Simulation summary

We ran PBEsol on the Al<sub>2</sub>Ni(11-20) surface in P-3m1 (8.3 Å thick film) and found that its surface energy is 1.58 J/m^2.

When a (100) surface slab of K<sub>5</sub>Ba<sub>2</sub>Sb<sub>3</sub> (thickness ≈ 9 Å, indices referred to the ordered cell, Na substituted for the outermost K) is calculated with PBEsol, the average nearest-neighbor distance ⟨d<sub>NN</sub>⟩ is 3.436 Å, the separation of the outermost nuclei along the surface normal is 6.087 Å and the d<sub>NN</sub> between a substituted site and the rest of the film is 3.345 Å.

We ran PBE+D3 on the ZnAl<sub>2</sub>(10-10) surface in P-3m1 (9.7 Å thick film) and found that its work function is 4.12 eV.

When a V<sub>Se</sub><sup>×</sup> center (site 3 of 3) in ordered GaTe<sub>0.25</sub>Se<sub>0.75</sub> in P3m1 (supercell size: 32 atoms, reference: pure elements) is calculated with optB86b-vdW (remark: doubtful: it includes the strain energy of another functional's geometry), the defect formation energy is 2.90 eV.

We ran HSE06 on a neutral Bi-on-Fe antisite in BiFeO2S in P4mm (30-atom cell) and found that its calculated maximum gap around the Fermi energy is 1.423 eV, its calculated energy separation between the highest filled and lowest empty states is 1.423 eV, its net magnetic moment of the simulation cell (spin only) is 5 μB and its maximum local spin moment is 3.825 μB.

We ran WC on the ordered W<sub>0.5</sub>Mo<sub>0.5</sub>(010) surface in Cmmm (9.0 Å thick film) (remark: doubtful: it includes the strain energy of another functional's geometry) and found that its surface energy is 3.37 J/m^2.

When a sheet of In2SeS in Cm (2 layers) is calculated with LDA (remark: doubtful), the ionization energy is 5.86 eV.

We ran r²SCAN+D3(BJ) on BiSbSeTe<sub>2</sub> in Pm and found that its calculated maximum gap around the Fermi energy is 0.219 eV and its calculated energy separation between the highest filled and lowest empty states is 0.219 eV.

When the bcc elemental tantalum(110) surface (9.3 Å thick film) is calculated with WC, the density of states N(E) averaged over approximately E<sub>F</sub> ± 0.2 eV is 1.275 states/eV per atom.

We ran PBEsol+D3 on CsKAgBiI<sub>5</sub>Br in Imm2 and found that its calculated E<sub>g</sub> is 0.66 eV.

We ran LDA on a 2D sheet of monoclinic In4TeSeS2 in Pm (layer count 1) (remark: doubtful: it includes the strain energy of another functional's geometry) and found that its enthalpy of formation is -0.45 eV atom⁻¹.

We ran PET-OMat-S (machine-learned potential) on neutral Te_Nb in hexagonal NbWTe4 in P-6m2 (vs. pure elements, 24 atoms/cell) (remark: doubtful: it includes the strain energy of another functional's geometry) and found that its defect formation energy is 2.68 eV.